Simulation summary

r²SCAN+rVV10 run on diamond(111), with one H on each top C atom, after adsorbing 9.1 O per nm², reaction O(g) → O(surface), 0.88 nm² cell (remark: this method missed its lab check on metals) finished: mean reaction energy (from zero up to this coverage) = -4.68 eV
harmonic transition-state theory on optB88-vdW//rev-vdW-DF2 run on the reaction SiH3Cl* → SiH2Cl* + H* on Si-terminated PtSi(011) (axes b < a < c) precovered with 17.7 Pt per nm², 1.58 nm² cell (remark: the same calculation in rev-vdW-DF2 missed its lab check on clean surfaces' barriers; an adsorbed state may be short-lived; it may split as it lands; the path may rise further; only an estimate, as no saddle converged; further bonds break past the saddle) finished: log10 of the forward rate constant in s⁻¹ (200 °C) = 12.4, log10 of the forward rate constant in s⁻¹ (300 °C) = 12.3, log10 of the forward rate constant in s⁻¹ (400 °C) = 12.3
optB88-vdW//rev-vdW-DF2 run on reaction AlCpI2* → AlI2* + (Cp)* on Al-terminated Ni2Al3(10-11) (remark: this method puts whole depositions too far uphill; an adsorbate's ring lies on the surface, and has nearly left its metal) finished: reaction energy (each species adsorbed separately) = -0.31 eV
LAK on r²SCAN geometries run on a-InGaZnO (In:Ga:Zn = 3:2:1), Zn atom (bonded to 4 O; 3.92 Å from the defect) at interstitial H (charge -1; as a hydroxyl; nearest metals Ga at 2.5 Å, In at 2.6 Å, Zn at 2.6 Å, Zn at 3.0 Å and In at 3.1 Å) (remark: such values missed their lab check; a learned potential made the glass; it may ionize in a larger cell; metals trap two of the electrons, and in HSE06 such forms are almost never as stable as charge +1; includes a lasting rearrangement of the glass) finished: quadrupole coupling C_Q of ⁶⁷Zn = -21.8 MHz
r²SCAN+rVV10//rev-vdW-DF2 run on reaction Al(N(CH3)3)* → Al* + N(CH3)3* on Al/Cu-terminated θ-CuAl2(101) (remark: this method puts whole depositions too far uphill) finished: reaction energy (each species adsorbed separately) = 0.08 eV
PBEsol ΔSCF on HSE06 geometries run on SiO2-covered Si(001), O atom (bonded to 2 Si at 1.61 to 1.66 Å with an angle of 135°; 3.6 Å from the defect's centre; 0.5 Å into the Si from the interface) at a Si dangling bond (backed by three Si, a model of the Pb1 centre) with Sb in place of the Si (charge 0; 0.3 Å into the Si from the interface) in a stack (remark: atoms' shifts narrowly missed their lab check; one small model of the interface) finished: core-level O 1s binding-energy shift (relative to the same atom without the defect) = 0.04 eV, initial-state part of the O 1s shift (relative to the same atom without the defect) = 0.06 eV, final-state (screening) part of the O 1s shift (relative to the same atom without the defect) = -0.02 eV
LAK on r²SCAN geometries run on Ti-doped 4H-SiC (P6₃mc, 1.3×10²¹ cm⁻³, 2.78% of C sites substituted), r2SCAN cell dimensions of the dopant-free crystal, periodic neutral dopants, k site 4-fold coordinated by Si, local point group m, spin-orbit effects excluded (remark: not checked against measurements) finished: calculated mean energy of the lowest impurity band in the gap (above the valence band edge) = 1.10 eV, calculated bottom of the lowest impurity band in the gap (above the valence band edge) = 0.99 eV, calculated top of the lowest impurity band in the gap (above the valence band edge) = 1.20 eV, filling of the lowest impurity band in the gap = 100 %, share on Ti of the lowest impurity band in the gap = 45 %, share on Ti's neighbors of the lowest impurity band in the gap = 26 %
binary-encounter-Bethe (BEB) theory on G0W0 levels//ωB97X-D3(BJ) run on gaseous Ru(CO)(tBu-dad), name: carbonyl(1,4-di-tert-butyl-1,4-diazabutadiene)ruthenium (remark: not checked against measurements; a ground state's spin is unsure) finished: total electron-impact ionization cross section at 8 eV = 0.780 Å², total electron-impact ionization cross section at 10 eV = 2.41 Å², total electron-impact ionization cross section at 12 eV = 4.23 Å², total electron-impact ionization cross section at 15 eV = 8.65 Å², total electron-impact ionization cross section at 20 eV = 18.1 Å², total electron-impact ionization cross section at 30 eV = 31.5 Å²
ωB97M-V/SMD//B3LYP-D4 run on the third transition state in the aqueous cleavage of the Si-O bond of Si(OH)2F-OH by HF with H3PO4, 3 further explicit waters, etchant at 1 mol/L, its parts already together, associative path; at this point: Si-O breaks finished: Si-O Wiberg bond order (bond to the leaving group) = 0.27, intrinsic atomic orbital charge on the central Si = 2.00 e, intrinsic atomic orbital charge on the leaving O = -0.72 e
HISS run on O vacancy close to the o-HfO2(100)/a-Al2O3 heterointerface, interface 2, 4.6 Å deep in orthorhombic HfO2, Hf coordination 3 (remark: one site in one model; the same calculation in HSE06 missed its lab check) finished: transition level above valence band of orthorhombic HfO2 (+2/+1) = 4.21 eV, transition level above valence band of orthorhombic HfO2 (+1/0) = 4.76 eV, transition level above valence band of orthorhombic HfO2 (0/-2) = 6.08 eV
LC-ωPBE-D3(BJ)/SMD//B3LYP-D4 run on the aqueous cleavage of the Si-Ge bond of Si(GeH3)3-GeH3 (a cluster model of SiGe) by water (helped by NH3), 3 further explicit waters, etchant at 1 mol/L, associative path (remark: this method missed its lab check; the change with temperature is unreliable; ωB97M-V's barriers for Ge and SiGe are far above those from measured etch rates) finished: log10 of the Eyring rate per bond in s⁻¹ (80 °C, 1 mol/L of etchant) = -4.1
HSE run on hafnium zirconate (P2_1, no. 4), Ag on the Zr site (Ag_Zr), atomically ordered alloy finished: zero phonon line (electron capture at charge -2) = 2.93 eV, relaxation energy (electron capture at charge -2) = 1.05 eV, mean phonon energy (electron capture at charge -2) = 65 meV, lower bound on the Huang Rhys factor (electron capture at charge -2) = 16.0, classical barrier to nonradiative capture (electron capture at charge -2) = 0.84 eV, emission peak if radiative (electron capture at charge -2) = 1.88 eV
r²SCAN+rVV10 run on hydroxylated wurtzite ZnO(0001) surface with 5.6 OH per nm² in bridge sites, surface O atom (bonded to Zn, and to Zr of the adsorbate; 0.6 Å above the adsorbate-free surface's top heavy atom) beside the adsorbed product of the step O-H* + ZrCp(NMe2)3 → O-Zr(C5H5)(NMe2)2* + HNMe2, surface coverage 0.92 nm⁻² (remark: the slab has an unscreened polarization field; the product may have lower forms) finished: bond length O-Zn = 1.90 Å, bond length O-Zr (to the adsorbate) = 1.87 Å
r²SCAN+rVV10//rev-vdW-DF2 run on reaction Ti(N(CH3)2)3(Cp)* → Ti(N(CH3)2)2(Cp)* + N(CH3)2* on Si-terminated TiSi(210) (axes b < c < a) (remark: the same calculation in rev-vdW-DF2 missed its lab check) finished: activation barrier from the adsorbed reactant = 0.66 eV, energy of the transition state relative to the gas-phase reactant = -0.61 eV
r²SCAN+rVV10 run on amorphous organosilicate dielectric (SiCOH) containing one -CH3 group per silicon atom (simulated as Si22C22O33H66), reaction Si-O + H2S → Si-SH + H-O of one molecule with one Si-O bond, scission of a representative 1.61 Å bond, with 3 O and 1 C around the attacked silicon and 2 Si subtending 149° at the leaving oxygen (remark: this method missed its lab check on reaction energies; the glass is a bond-switching model) finished: reaction energy (from the free gas and the empty glass, negative if favourable) = 0.96 eV
optB88-vdW//rev-vdW-DF2 run on Ru(CO)5(ads) on CO-precovered Ru(0001) with a CO areal density of 3.8 × 10^14 cm⁻², surface cell area 1.59 nm² (remark: the same calculation in rev-vdW-DF2 missed its lab check on clean surfaces; a ligand is bound by another atom than usual; it may split as it lands; an adsorbed state may be short-lived) finished: change in adsorption energy from the clean surface (positive if weaker) = 0.37 eV
r²SCAN run on zeta-diniobium pentoxide, interstitial N (N_i) (remark: this charge state isn't settled) finished: distance from the N atom to its nearest neighbour, O (charge +3) = 1.25 Å, distance from the N atom to its nearest neighbour, O (charge 0) = 1.29 Å, distance from the N atom to its nearest neighbour, O (charge -1) = 1.32 Å, distance from the N atom to its nearest neighbour, Nb (charge -3) = 2.10 Å
optB86b-vdW on r²SCAN geometries run on niobium(III) nitride (P-6m2, no. 187), interstitial Re (Re_i) (remark: not checked against measurements) finished: solution energy (against bulk Re) = 12.14 eV
r²SCAN+rVV10 run on single Re atom on freestanding monolayer 1H-WSe2 with one W and its six coordinating Se atoms removed (remark: not checked against measurements; the empty opening is metastable; the atom falls into the opening, which then holds it; leaving the opening costs more) finished: barrier to pass through the sheet from where it lands = 0.00 eV
rev-vdW-DF2 run on H2 on γ-TiAl(110), Al-terminated, precovered with H (8.8 nm⁻²), surface cell area 1.37 nm² finished: H-H bond length within the adsorbate = 0.75 Å
r²SCAN run on amorphous indium-gallium oxide (1:2 In:Ga), O atom (bonded to 2 In and 2 Ga; to 1 In and 2 Ga without the defect; 2.84 Å from the defect) at interstitial H (charge -1; as H on metal; nearest metals Ga at 1.8 Å, In at 2.0 Å, In at 2.1 Å, Ga at 3.0 Å and Ga at 3.6 Å) (remark: not checked against measurements; a learned potential made the glass; usually not the lowest form at this charge; without the cell's charged background, about 0.2 eV higher per unit of positive charge; with the core hole its sign may differ) finished: initial-state O 1s binding-energy shift (relative to its element's mean in the defect-free film) = -0.51 eV, initial-state O 1s binding-energy shift (relative to the same atom without the defect) = 0.16 eV
r²SCAN run on amorphous indium-gallium oxide (2:1 In:Ga), Ga atom (bonded to 5 O; 2.62 Å from the defect) at interstitial H (charge -1; as H on metal; nearest metals In at 1.9 Å, In at 1.9 Å, Ga at 2.6 Å, In at 3.2 Å and Ga at 3.3 Å) (remark: not checked against measurements; a learned potential made the glass; usually not the lowest form at this charge; includes a lasting rearrangement of the glass; without the cell's charged background, about 0.2 eV higher per unit of positive charge; with the core hole its sign may differ) finished: initial-state Ga 1s binding-energy shift (relative to its element's mean in the defect-free film) = -0.35 eV, initial-state Ga 1s binding-energy shift (relative to the same atom without the defect) = 0.21 eV
r²SCAN+rVV10 run on monoclinic ZrO2(-111) hydroxylated to 4.5 bridging OH/nm², reaction O-Zr(NMe2)3* → O-ZrH(NMe2)2* + MeN=CH2 (β-hydride elimination; following O-H* + Zr(NMe2)4 → O-Zr(NMe2)3* + HNMe2; the grafted Zr is bonded to two O of the surface), 1.33 nm² supercell (remark: charges from the smooth valence density) finished: Bader charge of the reacting Zr atom at the transition state = 2.41 e, Bader charge of the reacting N atom at the transition state = -1.33 e, Bader charge of the reacting C atom at the transition state = 0.72 e, Bader charge of the reacting H atom at the transition state = -0.55 e
r²SCAN+rVV10 run on β-Si3N4(0001) surface terminated with 6.0 NH2 and 6.0 NH per nm², band of the rock of NH2 bonded to Hf and Si (mixed with the twist of NH2 bonded to Hf and Si; one mode per cell) at the reacting site after the step N-H* + HfCl4 → N-HfCl3* + HCl, cell area 1.5 nm² (remark: not checked against measurements; the product may have lower forms) finished: infrared intensity (per cell, field normal to the surface) = 0.3 km/mol